Calculations on the (11-20) surface plane of CdMnTe2 (R3m, rhombohedral) (4.6-Å-thick slab) with vdW-DF2 (remark: not the ground state) yield an EA of 4.23 eV.
Calculations on the (11-20) surface plane of 2H-GaAs (6.0-Å-thick slab) with HSE06@PBE yield an EA of 4.24 eV. Experiment gives GaAs (F-43m) an electron affinity of 4.07 eV (p-type).